r2SCAN-D4//ωB97X-D3(BJ) predicts that the dissociation of gaseous RuF2(CO) into RuF2 and CO (remark: not checked against measurements) has a 0 K bond dissociation energy of 1.48 eV.
PBE0-D3(BJ)//ωB97X-D3(BJ) predicts that the dissociation of gaseous NbO(NH2)3 into NbO(NH2)2 and NH2 (remark: not checked against measurements; a structure keeps a stray imaginary mode) has a 0 K bond dissociation energy of 3.93 eV.
B2GP-PLYP-D3(BJ)//ωB97X-D3(BJ) gives the dissociation of gaseous Co(CO)2(NO)(OH2) into Co(CO)2(OH2) and NO (remark: not checked against measurements; spin-contaminated) a 0 K bond dissociation energy of 2.06 eV.
r2SCAN-D4//ωB97X-D3(BJ) predicts that the gas-phase dissociation Cu(dmap)2 → Cu(dmap) + dmap (dmap: 1-dimethylamino-2-propoxo) (remark: not checked against measurements) has a 0 K bond dissociation energy of 3.80 eV.
ωB97M-V//ωB97X-D3(BJ) gives the dissociation of gaseous AlCl2(NiPr2) into AlCl2 and NiPr2 (remark: not checked against measurements) a 0 K bond dissociation energy of 4.01 eV.
ωB97M-V//ωB97X-D3(BJ) predicts that H2O2(g) dissociating to OH(g) + OH(g) (parent molecule: hydrogen peroxide) (remark: not checked against measurements) has a 0 K bond dissociation energy of 2.07 eV.
B2GP-PLYP-D3(BJ)//ωB97X-D3(BJ) predicts that the gas-phase dissociation Zn(allyl)2 → Zn(allyl) + allyl (remark: not checked against measurements) has a 0 K bond dissociation energy of 2.33 eV.
CCSD(T)//ωB97X-D3(BJ) predicts that gas-phase TiHF3 fragmenting into TiF3 and atomic hydrogen (remark: not checked against measurements) has a 0 K bond dissociation energy of 2.41 eV.
ωB97M-V//ωB97X-D3(BJ) predicts that the reaction La(OH)(g) → La(g) + OH(g) (remark: not checked against measurements; an atom's spin-orbit lowering may be too small) has a 0 K bond dissociation energy of 5.40 eV.
r2SCAN-D4//ωB97X-D3(BJ) gives the reaction Ir(C2H4)(g) → Ir(g) + C2H4(g) (remark: not checked against measurements; includes a large, rough spin-orbit shift) a 0 K bond dissociation energy of 2.21 eV.
B2GP-PLYP-D3(BJ)//ωB97X-D3(BJ) gives the gas-phase dissociation Ru(dmae) → Ru + dmae (dmae: 2-dimethylaminoethoxo) (remark: not checked against measurements; a ground state's spin is unsure; spin-contaminated; an atom's spin-orbit lowering may be too small) a 0 K bond dissociation energy of 3.34 eV.
PBE0-D3(BJ)//ωB97X-D3(BJ) gives the dissociation of gaseous SiF3(OSiH3) into SiF3 and SiH3O (remark: not checked against measurements) a 0 K bond dissociation energy of 5.90 eV.
ωB97M-V//ωB97X-D3(BJ) gives gas-phase FCN fragmenting into CF and atomic nitrogen (parent molecule: cyanogen fluoride) (remark: not checked against measurements) a 0 K bond dissociation energy of 7.24 eV.
PBE0-D3(BJ)//ωB97X-D3(BJ) gives the gas-phase dissociation AlH2(SiMe3) → AlH(SiMe3) + H (remark: not checked against measurements) a 0 K bond dissociation energy of 3.26 eV.
PBE0-D3(BJ)//ωB97X-D3(BJ) predicts that the gas-phase dissociation GaH3(OMe2) → GaH2(OMe2) + H (remark: not checked against measurements) has a 0 K bond dissociation energy of 3.38 eV.
ωB97M-V//ωB97X-D3(BJ) predicts that the gas-phase dissociation SiH2(SiMe3) → SiH2 + SiMe3 (remark: not checked against measurements) has a 0 K bond dissociation energy of 2.45 eV.
ωB97M-V//ωB97X-D3(BJ) gives the dissociation of gaseous SnCl3(NCO) into SnCl3 and NCO (remark: not checked against measurements) a 0 K bond dissociation energy of 3.47 eV.
r2SCAN-D4//ωB97X-D3(BJ) gives the gas-phase dissociation BMe3(PH3) → BMe2(PH3) + CH3 (remark: not checked against measurements) a 0 K bond dissociation energy of 3.15 eV.
ωB97M-V//ωB97X-D3(BJ) predicts that gas-phase CH2(SiH3)2 fragmenting into SiH3CH2SiH2 and atomic hydrogen (parent molecule: 1,3-disilapropane) (remark: not checked against measurements) has a 0 K bond dissociation energy of 3.93 eV.
ωB97M-V//ωB97X-D3(BJ) gives the gas-phase dissociation Co(NH2)2 → Co(NH2) + NH2 (remark: not checked against measurements; spin-contaminated) a 0 K bond dissociation energy of 3.46 eV.
ωB97M-V//ωB97X-D3(BJ) predicts that gas-phase CHCl fragmenting into CH and atomic chlorine (remark: not checked against measurements; a ground state's spin is unsure) has a 0 K bond dissociation energy of 4.10 eV.
ωB97M-V//ωB97X-D3(BJ) predicts that gas-phase NiBr(NH2) fragmenting into Ni(NH2) and atomic bromine (remark: not checked against measurements) has a 0 K bond dissociation energy of 3.55 eV.
PBE0-D3(BJ)//ωB97X-D3(BJ) predicts that the gas-phase dissociation SrCp2 → SrCp + Cp (remark: not checked against measurements) has a 0 K bond dissociation energy of 3.71 eV.
PBE0-D3(BJ)//ωB97X-D3(BJ) predicts that the gas-phase dissociation SnH2(NMe2)2 → SnH(NMe2)2 + H (remark: not checked against measurements) has a 0 K bond dissociation energy of 2.79 eV.